* Bi$_2$Mg$_4$O$_9$ (space group P$\bar{3}$c1): r²SCAN VB1–VB2 splitting 0.00 eV
* Na$_3$Tl(NO$_3$)$_4$ (space group R32): r²SCAN VB1–VB2 splitting 0.06 eV
* C$_{22}$H$_{38}$N$_2$O$_6$S$_2$ (space group P$\bar{1}$): r²SCAN+rVV10 VB1–VB2 splitting 0.55 eV
* YAgTeSe (space group P2$_1$): r²SCAN+rVV10 VB1–VB2 splitting 0.48 eV
* Y3SbO7 (space group P-1): r²SCAN VB1–VB2 splitting 0.00 eV
* Ba$_3$Ag$_2$S$_4$ (space group C2/m): r²SCAN+rVV10 VB1–VB2 splitting 0.01 eV
* Ba$_5$Sn$_2$As$_6$ (space group Pbam): r²SCAN+rVV10 VB1–VB2 splitting 0.00 eV
* Er2SiAt2 (space group P-3m1): r²SCAN+rVV10 VB1–VB2 splitting 0.00 eV
* C$_8$H$_{22}$Br$_2$Si$_3$ (space group C2/c): r²SCAN+rVV10 VB1–VB2 splitting 0.00 eV
* Rb$_2$AcReN$_4$ (space group Pmn2$_1$): r²SCAN VB1–VB2 splitting 0.10 eV
* Rb$_4$Cu$_2$BiSb (space group Amm2): r²SCAN+rVV10 VB1–VB2 splitting 0.13 eV
* RbNiPS$_4$ (space group I4/mcm): r²SCAN+rVV10 VB1–VB2 splitting 0.11 eV
* ZnTiAs$_2$O$_6$ (space group Cm): r²SCAN VB1–VB2 splitting 0.00 eV
* B$_2$CS (space group I$\bar{4}$2d): r²SCAN VB1–VB2 splitting 0.00 eV
* Ba$_2$Pd(AsO$_4$)$_2$ (space group C2/m): r²SCAN VB1–VB2 splitting 0.17 eV
* AgMgRhF$_6$ (space group P$\bar{3}$1c): r²SCAN VB1–VB2 splitting 0.00 eV
* Tl$_2$ErBr$_5$ (space group C2/c): r²SCAN+rVV10 VB1–VB2 splitting 0.00 eV
* Rb$_2$MgZr$_2$Se$_6$ (space group C2/m): r²SCAN+rVV10 VB1–VB2 splitting 0.00 eV
* LiHg$_2$IO$_6$ (space group R$\bar{3}$): r²SCAN VB1–VB2 splitting 0.00 eV
* C$_{18}$H$_{14}$O$_2$S$_2$ (space group P$\bar{1}$): r²SCAN+rVV10 VB1–VB2 splitting 0.95 eV
* Mg3Al2Se6 (space group R3): r²SCAN+rVV10 VB1–VB2 splitting 0.33 eV
* orthorhombic RuTe$_2$: r²SCAN VB1–VB2 splitting 0.56 eV
* K2Li4SbAs (space group Pmm2): r²SCAN VB1–VB2 splitting 0.55 eV
* Cs$_2$Rb$_3$NpO$_6$ (space group C2/m): r²SCAN VB1–VB2 splitting 0.00 eV
* Rb$_2$NbF$_7$ (space group C2/c): r²SCAN VB1–VB2 splitting 0.00 eV
* SrCaTi$_2$N$_4$ (space group P4mm): r²SCAN VB1–VB2 splitting 0.00 eV
* elpasolite Cs<sub>2</sub>F<sub>6</sub>LaNa: r²SCAN VB1–VB2 splitting 0.00 eV
* K$_2$SnTe$_3$O$_{12}$ (space group R$\bar{3}$m): r²SCAN VB1–VB2 splitting 0.00 eV
* K$_2$Ag$_4$Se$_3$ (space group C2/m): r²SCAN VB1–VB2 splitting 0.23 eV
* Fr$_2$KAl$_3$F$_{12}$ (space group R$\bar{3}$m): r²SCAN VB1–VB2 splitting 0.00 eV
* C$_{18}$H$_{14}$AuCl$_2$PS (space group P$\bar{1}$): r²SCAN+rVV10 VB1–VB2 splitting 0.00 eV
* LaWO$_4$Cl (space group Pnma): r²SCAN VB1–VB2 splitting 0.00 eV